Computed values

Task: estimate the RPBE result for a 2-atom Ni cluster on TiN(111) terminated by a complete F layer at the positions of the next N layer (no reaction with the surface) (remark: the same calculation in r2SCAN+rVV10 missed its lab check; rests on an intact structure that is metastable against reacting with the surface; the flat form may be barely stable, or a saddle; an idealized termination).
Answer: energy of the heaped or upright form less the flat-lying form -0.10 eV